MgZnO2 [Pmmn, No. 59], (010)-oriented surface, 6.4 Å thin film
functional: HSE06@PBE
calculated band gap Eg: 3.92 eV
experimental value: Mg0.5Zn0.5O (alloy): band gap = 4.5 eV (film)

AlGa2As3 [P3m1, No. 156], (11-20)-oriented surface, 8.0 Å thin film
functional: r²SCAN
⟨dNN⟩: 2.433 Å
distance between the top and bottom atomic planes of the slab: 6.509 Å
shortest interatomic distance: 2.419 Å

Li2ClF [P4/mmm, No. 123], (110)-oriented surface, 9.5 Å thin film
functional: HSE06@PBE
remark: doubtful: the cells may differ in a second way, such as a distortion that only some of them made, so their differences needn't come from the stated change
calculated smallest valence-to-conduction band gap at the same k-point: 7.691 eV

YBiTe3 [R3m, No. 160], sheet, number of layers: 1
functional: PBE
calculated band gap Eg: 1.24 eV

In2GaSb3 [P3m1], Pb substituting for In (site 1 of 2), 1 in 8
functional: PBEsol
unit-cell edge length a: 4.537 Å
lattice parameter c: 11.17 Å
average nearest-neighbor distance at the 4-coordinate dopant site: 2.932 Å
atomic volume change ΔΩ/Ω0: 1.724 %

WGe2 [I4/mmm], (100) surface, 6.7 Å film
functional: PBEsol
electron work function: 4.66 eV

HfSeTe, neutral vacancy on the tellurium sublattice (V(Te)) in a sheet, +2% in-plane biaxial strain, 36-atom supercell, referenced to the pure elements
functional: MACE-MPA-0 (machine-learned potential)
defect formation energy: 1.81 eV

Zn2SSe [P3m1, No. 156], (11-20)-oriented surface, 3.9 Å thin film
functional: PBE
ionization potential (IP): 6.16 eV

Ga4P3As [Amm2, No. 38]
functional: PBEsol
mean atomic volume: 20.8 A^3/atom

TiTaAl2 [Pmmm], (110) surface, 9.3 Å film
functional: PBE
density of states within about 0.2 eV of the Fermi energy: 0.899 states/eV per atom

TiPd2Ag [Pmmn, No. 59], (100)-oriented surface, 6.9 Å thin film
functional: PBE
electron work function: 4.49 eV

ferroelectric NaNO2, neutral sodium interstitial (Na(i)), 32-atom simulation cell
functional: PBEsol
total spin moment ms of the cell: 0.998 Bohr magnetons
highest spin moment of any atom: 0.085 Bohr magnetons